Calculated properties

Within r2SCAN+rVV10, the etch step (*N)2(*NH)Si(NH2) + HF(g) → (*N)(*NH)SiF(NH2) + *NH (HF breaking the Si-N back bond (to *N)) on Si3N4 (amorphous, surface NH2: 4.3 nm⁻², surface NH: 4.3 nm⁻²) (initial coordination shell of the reacting Si: 4 N at 1.71, 1.71, 1.81 and 1.85 Å, scissile bond 1.85 Å, supercell area 1.16 nm²) (remark: its edge-sharing tetrahedra may be unusually reactive; one patch of a glass that a learned potential made; one site of one small amorphous model; the surface is metastable, as it has a lower form) is found to have a length of the new Si-F bond in the product of 1.62 Å and a length of the new N-H bond in the product of 1.01 Å.